Relaxed structures from a DFT study of interstitial H near the interface of orthorhombic HfO2(100) on amorphous SiO2

They can include metastable forms and reference structures, such as a clean host or a free molecule. Learned potentials proposed many of the starting structures, and made any amorphous part.

A periodic cell (HHf50O174Si37, charge +1), relaxed in r2SCAN:
262
Lattice="11.2608 0 0 0.0512 11.2991 0 0 0 25.829" pbc="T T T"
O 9.64 7.974 0.002
O 11.148 10.22 0.026
O 6.703 1.069 0.124
O 2.868 6.014 0.154
O 4.927 7.636 0.212
O 9.275 1.898 0.281
O 0.344 6.769 0.311
O 7.233 8.845 0.264
O 4.855 4.141 0.401
O 2.44 10.915 0.383
Hf 9.072 4.116 0.948
Hf 2.392 1.838 0.954
Hf 1.089 4.969 0.975
Hf 3.543 9.297 1.096
Hf 11.246 8.575 1.188
Hf 5.868 2.791 1.344
Hf 4.612 5.866 1.288
Hf 6.802 10.687 1.257
Hf 10.417 0.613 1.441
Hf 8.19 7.38 1.4
O 8.752 10.706 1.744
O 4.218 1.592 1.77
O 10.863 3.683 1.834
O 6.551 6.183 1.864
O 1.851 8.414 1.88
O 0.947 1.086 2.443
O 7.664 3.315 2.402
O 2.013 3.385 2.431
O 5.309 10.044 2.389
O 9.886 7.899 2.55
O 3.191 5.558 2.643
O 8.856 5.583 2.565
O 4.149 7.868 2.642
O 6.458 1.011 2.712
O 10.994 10.189 2.667
O 0.711 6.103 2.934
O 5.282 3.999 3.014
O 7.476 8.629 2.988
O 3.015 10.665 3.01
O 9.761 1.618 3.111
Hf 4.592 0.508 3.598
Hf 0.258 2.839 3.611
Hf 7.03 5.095 3.634
Hf 2.414 7.294 3.61
Hf 9.237 9.658 3.709
Hf 7.912 1.807 4.011
Hf 3.415 4.056 4.009
Hf 10.26 6.278 4.013
Hf 5.631 8.552 3.958
Hf 1.26 10.832 3.975
O 3.477 1.957 4.446
O 10.291 4.215 4.509
O 5.794 6.49 4.469
O 1.239 8.742 4.49
O 8.058 11.051 4.517
O 0.502 1.283 5.01
O 7.262 3.555 5.04
O 9.522 8.074 5.043
O 5.04 10.313 5.008
O 2.732 5.802 5.104
O 1.663 3.534 5.207
O 8.426 5.805 5.192
O 3.917 8.047 5.238
O 10.668 10.337 5.244
O 6.143 1.293 5.296
O 4.646 4.242 5.715
O 0.165 6.504 5.721
O 6.91 8.785 5.681
O 2.45 11.039 5.712
O 9.114 2.016 5.752
Hf 2.291 1.793 6.263
Hf 9.062 4.071 6.277
Hf 4.549 6.32 6.263
Hf 0.069 8.598 6.253
Hf 6.818 10.852 6.265
Hf 10.316 0.628 6.596
Hf 5.829 2.866 6.647
Hf 1.353 5.11 6.646
Hf 8.079 7.397 6.581
Hf 3.634 9.637 6.6
O 6.39 6.198 7.1
O 1.907 8.512 7.121
O 4.108 1.724 7.171
O 10.891 3.947 7.152
O 8.634 10.778 7.152
O 0.828 1.127 7.577
O 9.86 7.927 7.624
O 5.392 10.197 7.636
O 7.605 3.422 7.698
O 3.143 5.634 7.677
O 8.743 5.66 7.811
O 4.261 7.938 7.84
O 10.995 10.168 7.797
O 6.498 1.147 7.94
O 1.983 3.37 7.906
O 0.762 6.231 8.34
O 7.494 8.518 8.332
O 9.735 1.726 8.418
O 5.233 3.93 8.417
O 3.066 10.768 8.365
Hf 4.723 0.635 8.933
Hf 0.18 2.871 8.924
Hf 6.916 5.195 8.887
Hf 2.497 7.398 8.858
Hf 9.185 9.701 8.855
Hf 1.216 10.783 9.126
Hf 10.163 6.399 9.159
Hf 7.895 1.916 9.324
Hf 3.409 4.023 9.328
Hf 5.676 8.666 9.277
O 1.209 8.726 9.643
O 5.665 6.566 9.675
O 10.262 4.327 9.798
O 8.223 11.207 9.936
O 3.51 1.945 9.963
O 0.625 1.216 10.089
O 2.717 5.816 10.238
O 9.554 8.14 10.215
O 5.133 10.429 10.232
O 10.661 10.342 10.329
O 7.263 3.7 10.385
O 8.369 5.955 10.371
O 3.861 8.168 10.527
O 6.149 1.448 10.594
O 1.586 3.533 10.591
O 4.619 4.28 11.045
O 11.256 6.545 10.997
O 6.958 8.909 10.957
O 9.102 2.198 11.135
O 2.25 10.806 11.105
Hf 4.444 6.378 11.425
Hf 0.125 8.638 11.409
Hf 2.17 1.546 11.48
Hf 9.004 4.262 11.461
Hf 9.95 0.412 11.647
Hf 6.708 10.921 11.639
Hf 1.233 5.265 11.82
Hf 8.205 7.533 11.82
Hf 5.891 3.036 12.079
O 6.361 6.327 12.145
O 1.803 8.213 12.304
Hf 3.335 9.468 12.289
O 10.819 3.989 12.466
O 0.285 1.478 12.595
O 8.444 11.025 12.559
O 3.003 5.8 12.814
O 3.467 1.001 12.933
O 9.875 8.155 12.865
O 10.975 10.295 12.905
O 8.768 5.782 12.96
O 6.087 1.254 13.103
O 5.166 10.343 13.055
O 1.914 3.279 13.211
O 7.461 3.775 13.198
O 4.604 7.711 13.16
Si 0.299 2.885 13.36
O 7.282 8.232 13.54
O 4.553 3.412 13.581
Si 6.087 7.194 13.56
Si 4.784 0.502 13.747
O 0.789 5.836 13.755
Si 10.31 9.268 13.98
Si 7.806 5.123 14.112
O 2.719 9.85 14.181
Si 3.163 3.504 14.35
Si 2.267 6.112 14.301
O 6.476 5.973 14.607
O 11.047 2.743 14.838
O 0.299 8.738 14.85
O 9.167 9.609 15.084
O 2.879 4.872 15.155
O 2.521 7.421 15.196
Si 1.884 8.914 15.173
O 4.749 0.662 15.382
O 2.836 2.339 15.443
O 8.699 4.947 15.453
O 0.385 0.308 15.923
Si 11.075 1.799 16.134
Si 4.075 1.813 16.331
O 9.475 7.345 16.414
O 9.514 1.608 16.523
O 5.03 3.134 16.517
Si 9.16 8.932 16.561
Si 9.397 5.753 16.677
O 1.781 9.527 16.713
O 10.806 5.021 17.025
Si 0.521 10.463 17.082
O 0.597 2.632 17.28
O 7.477 3.047 17.298
O 7.73 9.136 17.362
O 10.366 9.691 17.381
Si 6.013 3.56 17.719
Si 8.718 2.186 17.785
O 3.648 1.387 17.855
Si 11.093 3.816 18.077
O 6.076 5.13 18.129
O 8.622 5.536 18.068
O 0.704 0.049 18.458
O 8.177 0.892 18.607
O 9.744 3.08 18.67
Si 7.053 8.863 18.825
O 5.569 2.711 19.024
Si 7.331 5.772 18.966
O 7.295 7.347 19.248
O 5.463 9.062 19.161
Si 4.241 1.84 19.314
O 0.709 4.311 19.312
O 1.313 6.889 19.663
O 7.852 9.874 19.849
Si 8.319 0.066 19.943
Si 0.44 10.917 19.949
O 0.56 9.351 20.033
O 4.708 0.523 20.11
O 10.004 0.007 20.359
O 3.297 2.649 20.377
O 7.485 5.049 20.395
Si 1.187 5.421 20.352
O 3.086 8.76 20.416
Si 1.57 8.205 20.564
Si 4.703 8.778 20.593
O 2.651 5.095 20.913
O 1.002 0.489 21.127
H 10.074 0.545 21.168
O 7.916 0.899 21.226
O 5.098 4.345 21.165
O 5.19 7.419 21.318
Si 3.587 3.9 21.415
O 0.188 5.515 21.625
Si 4.695 0.167 21.694
Si 6.59 4.63 21.67
O 5.131 9.911 21.677
O 1.045 7.94 22.069
O 7.242 3.275 22.246
O 3.262 0.373 22.34
Si 7.199 1.694 22.437
O 5.713 1.099 22.533
Si 1.723 0.681 22.579
O 6.501 5.773 22.81
Si 0.444 6.604 22.81
Si 5.458 7.016 22.877
O 3.412 3.672 23.013
O 1.419 2.169 23.116
O 4.075 6.68 23.616
O 1.204 10.902 23.643
O 8.092 1.39 23.748
O 10.345 6.75 23.653
O 6.163 8.221 23.72
O 1.617 6.2 23.82
Si 2.537 2.87 24.128
Si 2.815 6.954 24.641
O 3.309 1.721 24.931
O 2.643 8.484 25.124
Si 5.857 8.677 25.228
Si 1.134 11.065 25.244
Si 7.905 1.914 25.256
Si 10.141 6.427 25.25
O 1.888 3.583 25.48
O 10.639 4.782 25.502
O 7.413 3.415 25.589
O 5.185 10.102 25.604
O 0.58 1.238 25.746
O 8.593 5.882 25.792

A periodic cell (HHf50O174Si37, charge +1), relaxed in r2SCAN:
262
Lattice="11.2608 0 0 0.0512 11.2991 0 0 0 25.829" pbc="T T T"
O 9.651 7.987 0.014
O 11.17 10.232 0.028
O 6.711 1.086 0.14
O 2.886 6.023 0.164
O 4.949 7.638 0.212
O 9.28 1.92 0.306
O 0.356 6.782 0.322
O 7.247 8.854 0.265
O 4.861 4.149 0.416
O 2.457 10.926 0.384
Hf 2.405 1.852 0.95
Hf 9.08 4.129 0.961
Hf 1.101 4.977 0.975
Hf 3.555 9.303 1.086
Hf 11.255 8.59 1.194
Hf 4.625 5.877 1.298
Hf 6.811 10.696 1.256
Hf 10.431 0.622 1.439
Hf 5.877 2.801 1.356
Hf 8.199 7.392 1.409
O 8.762 10.713 1.748
O 4.226 1.601 1.78
O 10.873 3.698 1.845
O 6.562 6.191 1.877
O 1.863 8.427 1.881
O 0.956 1.097 2.449
O 7.673 3.326 2.42
O 2.022 3.396 2.437
O 5.317 10.055 2.39
O 8.866 5.594 2.575
O 4.161 7.877 2.641
O 9.895 7.91 2.558
O 6.467 1.018 2.722
O 3.202 5.569 2.653
O 11.003 10.2 2.672
O 0.721 6.116 2.945
O 5.289 4.007 3.029
O 7.482 8.639 2.995
O 3.022 10.673 3.023
O 9.771 1.624 3.119
Hf 4.597 0.516 3.601
Hf 0.265 2.846 3.614
Hf 7.038 5.103 3.644
Hf 2.423 7.305 3.61
Hf 9.245 9.668 3.711
Hf 7.921 1.814 4.016
Hf 3.42 4.063 4.015
Hf 10.269 6.286 4.018
Hf 5.637 8.562 3.959
Hf 1.267 10.842 3.978
O 3.482 1.964 4.458
O 10.299 4.223 4.519
O 5.799 6.499 4.478
O 1.243 8.749 4.495
O 8.064 11.057 4.527
O 0.507 1.29 5.02
O 9.526 8.083 5.049
O 5.045 10.32 5.014
O 7.267 3.562 5.052
O 2.735 5.81 5.111
O 1.669 3.541 5.217
O 8.432 5.812 5.201
O 3.92 8.056 5.238
O 10.672 10.345 5.249
O 6.148 1.3 5.306
O 4.649 4.249 5.725
O 0.166 6.511 5.733
O 6.912 8.791 5.689
O 2.452 11.044 5.723
O 9.12 2.022 5.762
Hf 2.294 1.797 6.268
Hf 9.066 4.076 6.282
Hf 4.552 6.327 6.265
Hf 0.072 8.604 6.255
Hf 6.822 10.858 6.269
Hf 10.321 0.633 6.599
Hf 8.083 7.403 6.584
Hf 3.637 9.642 6.602
Hf 5.832 2.871 6.652
Hf 1.355 5.115 6.651
O 6.394 6.202 7.107
O 1.91 8.514 7.126
O 4.109 1.73 7.183
O 10.893 3.951 7.165
O 8.636 10.785 7.161
O 0.829 1.133 7.589
O 9.862 7.932 7.631
O 5.393 10.202 7.643
O 7.607 3.426 7.707
O 3.144 5.637 7.683
O 8.747 5.663 7.82
O 4.265 7.94 7.841
O 10.998 10.172 7.801
O 6.499 1.151 7.949
O 1.982 3.374 7.918
O 7.497 8.522 8.339
O 9.735 1.731 8.428
O 5.234 3.934 8.427
O 0.762 6.232 8.35
O 3.066 10.77 8.372
Hf 4.72 0.637 8.938
Hf 0.178 2.873 8.93
Hf 6.918 5.199 8.89
Hf 2.496 7.4 8.858
Hf 9.189 9.704 8.858
Hf 1.215 10.788 9.131
Hf 10.164 6.403 9.165
Hf 7.894 1.919 9.328
Hf 3.409 4.025 9.33
Hf 5.676 8.67 9.276
O 1.206 8.728 9.647
O 5.666 6.569 9.68
O 10.267 4.328 9.817
O 8.224 11.21 9.945
O 3.505 1.946 9.973
O 0.613 1.218 10.105
O 2.712 5.814 10.244
O 9.555 8.142 10.222
O 5.127 10.428 10.241
O 10.661 10.341 10.335
O 7.261 3.702 10.396
O 8.369 5.957 10.378
O 3.86 8.165 10.517
O 6.145 1.449 10.598
O 1.582 3.53 10.61
O 11.25 6.543 11.011
O 6.957 8.912 10.963
O 9.099 2.199 11.145
O 4.618 4.282 11.05
O 2.247 10.812 11.105
Hf 4.442 6.378 11.422
Hf 0.127 8.637 11.415
Hf 2.161 1.551 11.488
Hf 9.003 4.262 11.466
Hf 6.712 10.923 11.64
Hf 9.949 0.412 11.651
Hf 1.226 5.259 11.828
Hf 8.206 7.539 11.824
Hf 5.885 3.035 12.077
O 6.36 6.33 12.15
O 1.813 8.206 12.293
Hf 3.343 9.47 12.265
O 10.801 3.985 12.508
O 0.272 1.475 12.622
O 8.445 11.029 12.569
O 3.007 5.782 12.816
O 3.466 1.011 12.935
O 9.87 8.16 12.875
O 10.982 10.294 12.909
O 8.761 5.786 12.967
O 6.089 1.257 13.107
O 4.598 7.718 13.147
O 5.166 10.346 13.051
O 1.894 3.274 13.239
O 7.447 3.778 13.209
Si 0.282 2.876 13.394
O 7.279 8.239 13.547
O 4.542 3.407 13.585
Si 6.08 7.206 13.557
Si 4.783 0.504 13.742
O 0.792 5.836 13.765
Si 10.324 9.268 13.99
Si 7.783 5.135 14.104
O 2.724 9.854 14.15
Si 2.276 6.106 14.297
Si 3.155 3.499 14.357
O 6.457 5.983 14.609
O 0.32 8.715 14.835
O 11.034 2.714 14.886
Si 1.906 8.906 15.144
O 9.199 9.63 15.108
O 2.87 4.866 15.167
O 2.554 7.418 15.173
O 4.752 0.669 15.377
O 2.82 2.337 15.458
O 8.672 4.966 15.457
O 0.407 0.296 15.97
Si 11.076 1.761 16.172
Si 4.078 1.816 16.324
O 9.465 7.366 16.43
O 5.025 3.157 16.474
O 9.522 1.589 16.629
Si 9.203 8.97 16.595
Si 9.372 5.785 16.66
O 1.847 9.504 16.678
O 10.795 5.034 16.975
Si 0.62 10.441 17.134
O 7.466 3.123 17.265
O 0.542 2.613 17.357
O 7.783 9.187 17.404
O 10.453 9.67 17.383
Si 5.977 3.626 17.678
O 3.676 1.406 17.85
Si 8.569 2.118 17.772
Si 11.154 3.896 18.037
O 6.076 5.204 18.059
O 8.646 5.529 18.086
O 0.972 11.277 18.481
O 7.952 0.977 18.68
O 9.67 3.145 18.702
Si 7.313 5.822 18.936
Si 7.073 8.924 18.864
O 5.544 2.804 18.992
O 7.317 7.38 19.245
O 5.468 9.077 19.161
Si 4.255 1.874 19.309
H 9.209 3.727 19.34
O 0.63 4.384 19.336
O 1.288 6.939 19.675
O 10.01 0.056 19.916
O 7.822 9.924 19.899
Si 0.348 10.966 19.94
Si 8.427 0.086 19.963
O 4.764 0.587 20.115
O 0.502 9.385 20.11
O 3.289 2.685 20.347
O 7.489 4.997 20.32
Si 1.185 5.487 20.376
O 3.072 8.786 20.389
Si 1.546 8.271 20.577
Si 4.684 8.815 20.586
O 2.652 5.114 20.882
O 0.968 0.511 21.12
O 5.095 4.364 21.159
O 8.003 0.898 21.261
O 5.178 7.452 21.31
Si 3.581 3.916 21.405
Si 6.597 4.621 21.642
O 0.191 5.539 21.648
Si 4.7 0.213 21.699
O 5.085 9.944 21.68
O 1.096 7.944 22.098
O 7.265 3.275 22.204
O 3.26 0.474 22.308
Si 7.252 1.683 22.428
Si 1.693 0.705 22.543
O 5.753 1.104 22.54
O 6.539 5.801 22.743
Si 0.468 6.629 22.836
Si 5.473 7.03 22.857
O 3.396 3.689 22.999
O 1.402 2.185 23.128
O 4.106 6.662 23.617
O 1.249 10.915 23.641
O 10.363 6.771 23.67
O 6.178 8.224 23.716
O 8.109 1.43 23.771
O 1.638 6.195 23.837
Si 2.528 2.876 24.12
Si 2.846 6.951 24.642
O 3.321 1.747 24.934
O 2.675 8.484 25.12
Si 5.875 8.681 25.224
Si 1.154 11.079 25.235
Si 7.912 1.936 25.272
Si 10.152 6.441 25.264
O 1.891 3.597 25.481
O 10.646 4.795 25.513
O 7.417 3.435 25.613
O 5.201 10.106 25.602
O 0.593 1.248 25.752
O 8.601 5.897 25.801

A periodic cell (HHf50O174Si37, charge +1), relaxed in r2SCAN:
262
Lattice="11.2608 0 0 0.0512 11.2991 0 0 0 25.829" pbc="T T T"
O 11.165 10.22 0.016
O 6.699 1.071 0.135
O 2.869 6.02 0.155
O 4.932 7.64 0.205
O 9.281 1.913 0.295
O 0.341 6.774 0.31
O 7.235 8.85 0.25
O 4.848 4.148 0.409
O 2.452 10.926 0.389
Hf 2.391 1.849 0.95
Hf 9.071 4.135 0.964
Hf 1.088 4.974 0.971
Hf 3.543 9.3 1.093
Hf 11.245 8.579 1.185
Hf 4.61 5.878 1.291
Hf 6.801 10.681 1.266
Hf 10.428 0.613 1.44
Hf 5.854 2.802 1.364
Hf 8.187 7.389 1.397
O 8.756 10.714 1.736
O 4.212 1.6 1.777
O 10.861 3.697 1.84
O 6.55 6.19 1.867
O 1.85 8.422 1.877
O 0.948 1.093 2.442
O 7.661 3.32 2.41
O 2.008 3.394 2.428
O 5.298 10.05 2.388
O 9.88 7.907 2.546
O 3.189 5.564 2.645
O 8.853 5.593 2.566
O 4.149 7.87 2.635
O 6.453 1.012 2.715
O 10.994 10.194 2.663
O 0.708 6.115 2.933
O 5.278 4.004 3.022
O 7.466 8.654 2.972
O 3.011 10.668 3.018
O 9.761 1.621 3.108
Hf 4.585 0.513 3.603
Hf 0.253 2.845 3.612
Hf 7.027 5.103 3.641
Hf 2.411 7.302 3.609
Hf 9.236 9.666 3.707
Hf 7.91 1.812 4.012
Hf 3.406 4.063 4.013
Hf 10.259 6.286 4.013
Hf 5.625 8.559 3.958
Hf 1.257 10.838 3.977
O 3.471 1.964 4.448
O 10.287 4.223 4.508
O 5.79 6.498 4.467
O 1.232 8.748 4.488
O 8.055 11.056 4.516
O 0.496 1.288 5.011
O 7.256 3.561 5.043
O 9.515 8.082 5.038
O 5.034 10.319 5.009
O 2.723 5.809 5.104
O 1.657 3.541 5.206
O 8.422 5.812 5.191
O 3.91 8.054 5.231
O 10.663 10.344 5.241
O 6.138 1.298 5.296
O 9.11 2.022 5.75
O 4.639 4.249 5.714
O 0.157 6.511 5.721
O 6.905 8.791 5.675
O 2.444 11.045 5.713
Hf 2.283 1.798 6.265
Hf 9.055 4.077 6.277
Hf 4.541 6.327 6.263
Hf 0.062 8.604 6.252
Hf 6.812 10.858 6.265
Hf 10.31 0.634 6.596
Hf 5.821 2.871 6.648
Hf 1.344 5.116 6.647
Hf 8.072 7.403 6.58
Hf 3.627 9.642 6.601
O 6.384 6.202 7.096
O 1.901 8.516 7.117
O 8.627 10.784 7.15
O 4.099 1.729 7.172
O 10.882 3.953 7.152
O 0.82 1.132 7.578
O 9.853 7.932 7.621
O 5.386 10.202 7.637
O 7.598 3.426 7.697
O 3.135 5.638 7.674
O 8.737 5.664 7.809
O 4.255 7.941 7.832
O 10.987 10.173 7.794
O 6.489 1.152 7.938
O 1.972 3.375 7.905
O 0.752 6.234 8.338
O 7.487 8.523 8.326
O 9.725 1.733 8.414
O 5.225 3.935 8.414
O 3.057 10.771 8.362
Hf 4.712 0.64 8.935
Hf 0.169 2.876 8.924
Hf 6.909 5.201 8.885
Hf 2.487 7.401 8.856
Hf 9.178 9.706 8.854
Hf 1.207 10.79 9.125
Hf 10.155 6.405 9.16
Hf 7.885 1.921 9.323
Hf 3.4 4.026 9.326
Hf 5.668 8.672 9.274
O 1.197 8.731 9.636
O 5.658 6.572 9.669
O 10.257 4.332 9.803
O 8.211 11.212 9.93
O 3.494 1.95 9.957
O 0.604 1.222 10.089
O 2.703 5.816 10.233
O 9.546 8.145 10.211
O 5.111 10.431 10.237
O 10.651 10.344 10.326
O 7.252 3.705 10.384
O 8.36 5.96 10.366
O 3.852 8.166 10.507
O 6.136 1.452 10.588
O 1.575 3.533 10.596
O 6.949 8.916 10.95
O 4.612 4.286 11.036
O 11.244 6.548 10.999
O 9.09 2.201 11.132
O 2.239 10.819 11.093
Hf 4.433 6.38 11.417
Hf 0.12 8.642 11.409
Hf 2.151 1.558 11.481
Hf 8.992 4.267 11.461
Hf 9.944 0.416 11.644
Hf 6.702 10.928 11.635
Hf 1.213 5.26 11.825
Hf 8.198 7.542 11.817
Hf 5.881 3.046 12.079
O 6.352 6.33 12.139
O 1.808 8.219 12.281
Hf 3.341 9.48 12.255
O 10.792 3.989 12.487
O 0.271 1.482 12.596
O 8.436 11.031 12.555
O 2.992 5.792 12.803
O 3.464 1.021 12.917
O 9.863 8.168 12.865
O 10.972 10.3 12.9
O 8.758 5.794 12.952
O 5.161 10.356 13.047
O 6.082 1.267 13.098
O 4.596 7.719 13.14
O 1.869 3.289 13.232
O 7.452 3.787 13.2
Si 0.257 2.876 13.387
Si 6.077 7.201 13.55
O 7.27 8.242 13.532
O 4.528 3.425 13.565
Si 4.775 0.516 13.737
O 0.78 5.853 13.752
Si 10.315 9.276 13.983
Si 7.801 5.138 14.11
O 2.719 9.869 14.134
Si 3.141 3.519 14.341
Si 2.263 6.122 14.289
O 6.468 5.984 14.602
O 10.94 2.689 14.843
O 0.315 8.728 14.823
Si 1.9 8.923 15.131
O 9.19 9.63 15.101
O 2.868 4.885 15.152
O 2.548 7.436 15.158
O 4.742 0.69 15.369
O 2.812 2.35 15.423
O 8.707 4.978 15.443
O 0.37 0.307 15.936
Si 11.003 1.767 16.163
Si 4.058 1.844 16.307
O 9.484 7.372 16.421
O 4.999 3.179 16.492
O 9.461 1.538 16.631
Si 9.213 8.964 16.586
Si 9.398 5.781 16.674
O 1.84 9.531 16.66
O 10.8 5.045 17.039
Si 0.605 10.468 17.096
O 0.534 2.629 17.278
O 7.443 3.112 17.262
O 7.797 9.204 17.417
O 10.446 9.689 17.382
Si 5.976 3.615 17.696
O 3.615 1.424 17.818
Si 8.646 2.237 17.827
O 8.597 5.569 18.049
Si 11.063 3.825 18.082
O 6.049 5.185 18.125
O 0.91 0.001 18.456
O 9.69 3.14 18.675
O 7.971 1.077 18.761
Si 7.05 8.909 18.844
O 5.519 2.76 18.995
Si 7.316 5.822 18.952
O 5.441 9.024 19.125
Si 4.202 1.865 19.274
O 0.697 4.276 19.322
O 7.334 7.395 19.266
O 1.235 6.859 19.646
Si 8.476 0.05 19.852
O 7.723 9.984 19.902
Si 0.407 10.919 19.911
O 4.656 0.515 20.025
O 0.553 9.342 20.036
O 10.089 11.248 19.978
Si 1.162 5.4 20.35
O 3.275 2.656 20.363
O 7.462 5.082 20.377
O 3.066 8.662 20.357
Si 1.528 8.181 20.534
Si 4.669 8.723 20.546
O 2.646 5.109 20.892
O 0.991 0.451 21.123
O 5.086 4.326 21.173
O 5.202 7.395 21.302
O 8.295 0.886 21.386
Si 3.563 3.903 21.402
Si 4.663 0.141 21.594
Si 6.574 4.65 21.644
O 0.187 5.471 21.645
O 5.04 9.88 21.625
H 9.193 0.914 21.761
O 1.046 7.905 22.055
O 7.263 3.274 22.176
O 3.299 0.471 22.328
O 5.842 0.996 22.324
Si 1.722 0.679 22.544
Si 7.23 1.726 22.462
O 6.491 5.761 22.813
Si 0.443 6.585 22.808
Si 5.452 7.016 22.869
O 3.386 3.675 23
O 1.401 2.157 23.114
O 4.069 6.684 23.608
O 10.341 6.744 23.649
O 1.265 10.894 23.64
O 6.156 8.227 23.706
O 8.084 1.428 23.78
O 1.612 6.194 23.831
Si 2.516 2.867 24.118
Si 2.811 6.956 24.638
O 3.312 1.74 24.93
O 2.644 8.487 25.124
Si 10.139 6.432 25.248
Si 5.857 8.682 25.218
Si 1.155 11.065 25.235
Si 7.9 1.932 25.303
O 1.872 3.586 25.473
O 10.632 4.787 25.506
O 7.404 3.43 25.606
O 5.189 10.108 25.6
O 0.585 1.235 25.739
O 8.588 5.891 25.792
O 9.639 7.981 25.826
